{"formula": "perovskite cell of 8 BaTiO3 units with 2 of its barium atoms replaced by lead", "case": "single SQS, relaxed to zero stress", "xc": "LDA", "remark": "not checked against measurements", "E_form from 0.75 perovskite-type BaTiO3 and 0.25 perovskite-type PbTiO3 [meV per formula unit]": 9.2}
{"formula": "GaP", "case": "O-for-P substitution complexed with a Cd-for-Ga substitution, charge -2, atom: Cd with 1 O at 2.32 Å, 3 P at 2.57 to 2.72 Å and 1 Ga at 2.79 Å, part of the defect", "xc": "PBEsol ΔSCF on r2SCAN geometries", "remark": "such values missed their lab check, which had only other elements; one k-point can split like atoms by about 0.3 eV", "ΔEB(Cd 3d) relative to Cd_Ga (q = -1) [eV]": -0.41}
{"formula": "amorphous Ga-Zn oxide (Ga:Zn = 5:1)", "case": "O atom (bonded to 3 Ga; 3.91 Å from the defect) at interstitial H (charge +1; as a hydroxyl; nearest metals Ga at 2.4 Å, Ga at 2.5 Å, Ga at 2.5 Å, Zn at 3.0 Å and Ga at 3.1 Å)", "xc": "r²SCAN", "remark": "not checked against measurements; a learned potential made the glass; without the cell's charged background, about 0.2 eV higher per unit of positive charge; with the core hole its sign may differ", "initial-state ΔBE(O 1s) vs. the O mean in the defect-free film [eV]": -0.07, "O 1s binding energy shift in the initial-state approximation, relative to the same atom without the defect [eV]": 0.18}
{"formula": "otherwise clean (10-10)-oriented AlN surface", "case": "reaction SiH4(g) + NH2* → NH(SiH3)* + H2(g) (exchange with a surface group; the two bonds swap partners) at a surface Al atom, H bonded to a neighbouring N, A = 1.23 nm² per cell", "xc": "rev-vdW-DF2//r2SCAN+rVV10", "remark": "not checked against measurements", "adsorption energy before reaction (negative if bound) [eV]": -0.55}
{"formula": "single F atom adsorbed on monolayer 1T-HfSe2", "xc": "transition-state theory on r2SCAN+rVV10", "remark": "this method missed its lab check on barriers; may depend on the cell and k-mesh", "hopping rate per path in the easiest direction at 25 °C [s⁻¹]": 0.030, "hopping rate per path in the easiest direction at 100 °C [s⁻¹]": 21, "hopping rate per path in the easiest direction at 250 °C [s⁻¹]": 37000, "hopping rate per path in the easiest direction at 400 °C [s⁻¹]": 2.4e+06}
{"formula": "β-Si3N4(0001) functionalized with NH2 at 6.0/nm² and NH at 6.0/nm²", "case": "band of the N-H stretch of weakly hydrogen-bonded NH bonded to two Si (one mode per cell) at the reacting site before the step N-HfCl3* + N2H4 → N-HfCl2(NHNH2)* + HCl (earlier: HfCl4 binds at N-H and loses Cl as HCl), cell area 1.5 nm²", "xc": "r2SCAN+rVV10", "remark": "such values missed their lab check in r2SCAN+rVV10", "harmonic frequency ω [cm⁻¹]": 3366, "ω_harm (D in place of H) [cm⁻¹]": 2459}
{"formula": "the aqueous cleavage of the Hf-O bond of Hf(OH)F2-OHf(OH)3 (a cluster model of HfO2) by HF", "case": "3 further explicit waters, etchant at 1 mol/L, a path on which the metal first binds the new group", "xc": "PBE0-D3(BJ)/SMD//B3LYP-D4", "remark": "this method missed its lab check; the change with temperature is unreliable; the metal has fewer neighbors than in many solids, so may react far more easily than its film; the metal may hold too few waters; ωB97M-V's barriers on metals are below measured ones; forms with a further bridge, which can be much lower, were left out", "common logarithm of the transition-state theory (TST) rate per bond per second in 1 molar etchant at 80 °C": 4.3}
{"formula": "one N atom on free-standing graphene with a divacancy rebuilt as three pentagons and three heptagons", "case": "where it lands", "xc": "r2SCAN+rVV10", "remark": "bonds of the sheet break open", "distance d from the membrane midplane [angstrom]": 0.58, "Bader charge q on the N atom [e]": -1.38, "atomic magnetic moment of N, integrated over the PAW sphere [Bohr magnetons]": 0.00, "nearest-neighbor distance from guest N to sheet C [angstrom]": 1.30, "maximal single-atom displacement in the host sheet [angstrom]": 0.67, "total spin magnetic moment [Bohr magnetons]": 0.00}
{"formula": "NiSi", "sg": "Pnma", "case": "free-standing 1.28 nm thick (100) film, 20 atomic layers, Si termination top and bottom, bulk-truncated d12(Si–Ni) = 0.87 Å, ordered N adatoms (5.4 nm⁻²) on the top face only", "xc": "r²SCAN", "remark": "partly reconstructed from the ideal cut; magnetic here, unlike the bulk, perhaps spuriously; functionals differ widely on its moments", "electronic density of states D(EF) per atom of the conducting material [states/(eV atom)]": 0.410}
{"formula": "amorphous multicomponent oxide with In, Ga and Zn cations in a mole ratio of 3:2:1", "case": "In atom (bonded to 6 O; 3.54 Å from the defect) at an O vacancy (charge +2; the missing O was bonded to 2 In and 1 Ga; nearest metals Ga at 2.1 Å, In at 2.4 Å, In at 2.4 Å, In at 3.5 Å and Ga at 3.7 Å)", "xc": "HSE06 on r2SCAN geometries", "remark": "such values missed their lab check, which had only other elements; a learned potential made the glass", "¹¹⁵In quadrupole coupling C_Q (eQV_zz/h) [MHz]": -236}
{"formula": "fluorinated hexagonal (wurtzite) ZnO(10-10) with a surface F density of 11.9 nm⁻²", "case": "Cl atom (bonded to 2 Zn of the surface) of reacted SiCl4 (split into Cl3Si (on O) and Cl (on Zn)), adsorbate coverage of 0.75 per nm²", "xc": "r2SCAN on r2SCAN+rVV10 geometries", "remark": "the surface is metastable, as it has a lower form; other products may be lower", "Cl Bader charge (ground state) [e]": -0.58, "final-state partial charge on Cl from Bader analysis, including the charge of the core hole [e]": 0.07, "ΔN_Bader of the adsorbate (core-hole state minus ground state, overestimates charge transfer)": 0.31}
{"formula": "amorphous La2Si2O7", "case": "reaction La-O + CH3OH → La-OCH3 + H-O of one molecule with one La-O bond, at one 2.16 Å bond picked for a low transition state and for a low product, with the attacked La bonded to 6 O, and the leaving O to 3 La at angles of 127° and 138° to the bond", "xc": "rev-vdW-DF2 on r2SCAN+rVV10 geometries", "remark": "not checked against measurements; a learned potential made the glass; other bonds change too; the search is unsure in glasses with a metal; the starting state may be no true minimum", "ΔE(free molecule + empty glass → pre-reaction complex) [eV]": -0.88}
{"formula": "iridium replacing one silicon atom 2.3 Å beneath the tetragonal MoSi2(110) surface terminated by molybdenum and silicon", "xc": "rev-vdW-DF2", "remark": "this method missed its lab check on pure metals", "substitution energy E_sub (Ir on the Si site, elemental solid reference states) [eV]": 2.19, "segregation energy ΔE_seg referenced to a like site 4.5 Å beneath the surface (negative values favour this site) [eV]": -0.60}
{"formula": "RuAl", "sg": "Pm-3m", "case": "La-for-Ru substitution, chemical potentials bounded by the elemental phases or spontaneous vacancy formation, competing compounds not considered", "xc": "PBEsol on r2SCAN geometries", "remark": "not checked against measurements", "La impurity formation energy in the Ru-rich limit, referenced to bulk La [eV]": 2.88, "La impurity formation energy in the Al-rich limit, referenced to bulk La [eV]": 1.63}
{"formula": "α-cristobalite SiO2(101) with 4.9 single silanols per nm²", "case": "gain peak (mostly the O-H stretch of weakly hydrogen-bonded OH bonded to Ru and Si) in the infrared difference spectrum (after less before, reacting groups only, field normal to the surface, 20 cm-1 line width) of the step O-H* + Ru(EtCp)(dmpd) → O-Ru(dmpd)* + EtCpH (dmpd = 2,4-dimethylpentadienyl), 1.6 nm² cell", "xc": "r2SCAN+rVV10", "remark": "not checked against measurements; the product may have lower forms", "integrated absorption intensity A gained per cell, as for one IR line of equal height [km/mol]": 4.1}
{"formula": "α-Al2O3", "sg": "R-3c", "case": "F on O's site next to Zr on Al's site, charge +1, spin 1/2, about C1 symmetry, nucleus: O with 3 Al at 1.84 to 1.95 Å and 1 Zr at 2.08 Å, 2.08 Å from the atom with the most spin", "xc": "HSE06", "a_iso(¹⁷O) [MHz]": -0.03, "¹⁷O anisotropic hfi parameter (A∥ − a)/2 [MHz]": -4.42, "¹⁷O CQ [MHz]": -2.44, "EFG asymmetry (Vxx − Vyy)/Vzz": 0.87, "∫(ρ↑ − ρ↓) dV over the atom's Voronoi cell [electrons]": 0.048, "net p-electron spin within the atom's projector augmented-wave sphere [electrons]": 0.011}
{"formula": "amorphous multicomponent oxide with In, Ga and Zn cations in a mole ratio of 1:4:1", "case": "O atom (bonded to 1 Ga and 2 Zn; 3.04 Å from the defect) at an O vacancy (charge 0; the missing O was bonded to 1 In and 2 Ga; nearest metals In at 1.2 Å, Ga at 1.6 Å, Ga at 3.2 Å, Ga at 3.3 Å and Ga at 3.4 Å)", "xc": "HSE06 on r2SCAN geometries", "remark": "such values missed their lab check; a learned potential made the glass; includes a lasting rearrangement of the glass", "C_Q(¹⁷O) [MHz]": 6.25}
{"formula": "Cu(cyclo[CCH2CH2CHCHCH2CH2CH]) adsorbed on Al/Cu-terminated θ-CuAl2(101)", "xc": "rev-vdW-DF2", "remark": "this method missed its lab check", "reaction energy of formation from solid copper, gaseous CH4 and gaseous H2 [eV]": 7.79}
{"formula": "reaction IrCp(CO)2* → IrCp(CO)* + CO* on Ir(111) precovered with 5.6 NH per nm²", "case": "surface cell area 1.61 nm²", "xc": "rev-vdW-DF2", "remark": "this method missed its lab check on clean surfaces' barriers; the layer has a lower arrangement that the search missed; counts from the reactant's rearranged layer; the top may be too high, as its layer is in a higher form than the reactant's; the search may have missed a lower arrangement of the layer", "saddle-point energy with respect to the gaseous reactant [eV]": -1.84}
{"formula": "SiO2 on InGaZnO4 (both amorphous, model 2)", "case": "O vacancy with added H (charge +3; 0.6 Å into the amorphous InGaZnO4 from the interface; nearest its centre are H at 0.0 Å, O at 1.0 Å and O at 2.0 Å) in a stack", "xc": "PBEsol on HSE06 geometries", "remark": "atoms' shifts narrowly missed their lab check; one small model of the interface; includes a wider rearrangement of the stack; atoms move off their sites; the passivant doesn't stay bonded at the defect", "defect-induced O 1s core-level binding energy shift (initial-state approximation, single atom at 2.7 Å from the defect centre, lower-valued of 2 groups there) [eV]": 0.93, "change in O 1s binding energy on introducing the defect (initial-state model, single atom, higher in value of 2 kinds of site 2.7 Å from the defect centre) [eV]": 1.00, "defect-induced Zn 2p BE shift in the initial-state approximation (one atom, 2.9 Å from the defect center) [eV]": 0.97, "defect-induced O 1s BE shift in the initial-state approximation (one atom, 3.0 Å from the defect center) [eV]": 0.75, "defect-induced In 3d BE shift in the initial-state approximation (one atom, 3.1 Å from the defect center) [eV]": 0.63, "defect-induced O 1s BE shift in the initial-state approximation (one atom, 3.1 Å from the defect center) [eV]": 1.47}
{"formula": "MoO2(CH3)I* + H* → MoO2I* + CH4* on Mo(111)", "xc": "r2SCAN+rVV10//rev-vdW-DF2", "remark": "the same calculation in rev-vdW-DF2 missed its lab check", "ETS − EIS, with the reactants adsorbed separately as the initial state [eV]": 1.05}
{"formula": "Pca2₁ Hf0.5Zr0.5O2 with 6.25% K on cation sites, compensated by vacancies on 4.69% of O sites", "case": "stress-free, one Hf15Zr15K2O61 SQS, monodomain, 1 = long axis, 3 = polarization direction with fluorite as the nonpolar reference", "xc": "r2SCAN+rVV10", "remark": "not checked against measurements; a more distorted form of the stress-free polar phase is lower", "second-order elastic constant C11 [GPa]": 352, "second-order elastic constant C22 [GPa]": 324, "second-order elastic constant C33 [GPa]": 331, "second-order elastic constant C23 [GPa]": 112, "second-order elastic constant C13 [GPa]": 110, "second-order elastic constant C12 [GPa]": 135}
{"formula": "gaseous WO2(NH2)2", "case": "name: diamidodioxotungsten", "xc": "binary-encounter-Bethe (BEB) theory on G0W0 levels//ωB97X-D3(BJ)", "remark": "not checked against measurements", "total electron ionization cross section at 100 eV [Å²]": 13.2, "total electron ionization cross section at 200 eV [Å²]": 11.0, "total electron ionization cross section at 500 eV [Å²]": 6.71, "total electron ionization cross section at 1000 eV [Å²]": 4.14}
{"formula": "reactant complex of the gas-phase protolysis Ir(Me-amd)(CO)2 + HCOOH → Ir(HCOO)(CO)2 + HMe-amd", "case": "singlet; HMe-amd: N,N'-dimethylacetamidine, Me-amd: N,N'-dimethylacetamidinate", "xc": "ωB97X-D3(BJ)", "entropy with respect to the infinitely separated reactants (298 K, 1 bar) [J/(mol K)]": -161.2, "Ir–H bond length (additional bond between the reactants) [angstrom]": 2.27, "Mayer bond order of the additional Ir–H bond between the two reactants": 0.27, "Hirshfeld charge of the first reactant fragment [e]": 0.08}
{"formula": "F-43m GaAs with [Ca_Ga] = 1.4×10²¹ cm⁻³ (6.25% of Ga sites)", "case": "neutral dopants on a regular lattice, r2SCAN cell of the dopant-free crystal, SOC off", "xc": "TASK on r2SCAN geometries", "remark": "not checked against measurements", "shift with doping of the lowest-lying state of the split conduction band minimum (CBM) [eV]": -3.067, "unfolded spectral weight of the lowest component of the split conduction band minimum [%]": 7, "energy shift on doping of the second-lowest component of the split conduction band minimum [eV]": 0.143, "spectral weight of the second-lowest level of the split conduction band edge [%]": 83}
{"formula": "amorphous-phase GeSe", "case": "reaction Ge-Se + CH3OH → Ge-OCH3 + H-Se of one molecule with one Ge-Se bond, one typical site, bond length 2.4 Å, attacked Ge bound to 2 Se and 2 Ge, leaving Se bound to 2 Ge with a bond angle of 96°", "xc": "transition-state theory on r2SCAN+rVV10", "remark": "not checked against measurements; a learned potential made the glass; may be several orders of magnitude too high; no tunnelling or back reaction", "log10 rate coefficient (s⁻¹, molecule already at the bond, 25 °C)": -37.1, "lg r at 25 °C (reaction frequency r per bond in s⁻¹, gas uptake equilibrated at 1 bar)": -37.1}
{"formula": "ZrSi2", "sg": "Cmcm", "case": "Pt on Zr's site", "xc": "RPBE on r2SCAN geometries", "remark": "not checked against measurements", "Pt impurity formation energy, referenced to bulk Pt and bulk Zr [eV]": 2.30}
{"formula": "(110) CuI surface", "case": "reaction Cu(py)2* + I* → Cu vacancy + CuI(py)2(g) (py = pyridine) at a top Cu atom (originally bonded to 3 I), 1.52 nm² surface cell", "xc": "ωB97M-V//r2SCAN+rVV10", "remark": "not checked against measurements; a state may be metastable; crowded by its periodic images; includes a rearrangement of the surface; the vacancy's form may be peculiar to r2SCAN+rVV10", "energy to desorb the etch product [eV]": 3.18}
{"formula": "BeSe", "sg": "F-43m", "case": "[111] tensile deformation with full transverse and shear relaxation", "xc": "r²SCAN", "lateral strain normal to both the tensile axis and [1-10] at 1% elongation [%]": -0.2, "lateral strain normal to both the tensile axis and [1-10] at 2.5% elongation [%]": -0.4, "lateral strain normal to both the tensile axis and [1-10] at 5% elongation [%]": -0.7, "lateral strain normal to both the tensile axis and [1-10] at 7.5% elongation [%]": -1.0, "lateral strain normal to both the tensile axis and [1-10] at 10% elongation [%]": -1.2, "lateral strain normal to both the tensile axis and [1-10] at 12.5% elongation [%]": -1.3}
{"formula": "a single In adatom at a B step (with a triangular microfacet) of Ru(0001)", "xc": "r2SCAN+rVV10", "remark": "the slab's magnetism may be an artefact", "adatom energy at the step bottom relative to the terrace [eV]": -0.629}
{"formula": "gas-phase abstraction from RhH(PF3)4 by CH3 to form Rh(PF3)4 and CH4", "xc": "ωB97X-D3(BJ)", "charge on Rh in the first product from Hirshfeld population analysis [e]": -0.02, "d(C–H) of the new bond in the second product [angstrom]": 1.10, "Mayer bond order (MBO) of the newly formed C–H bond in the second product": 1.00, "partial atomic charge of carbon in the second product (Hirshfeld method) [e]": -0.17}
{"formula": "SiHF(SiH3)2 + NH2OH → SiF(ONH2)(SiH3)2 + H2 (in water)", "case": "undissociated species, c = 1 mol/L, pure H2O as implicit solvent only", "xc": "r2SCAN-D4/SMD//B3LYP-D4", "remark": "checked against only a few measurements", "change in Gibbs energy on reaction at 25 °C [kJ mol⁻¹]": -70.6}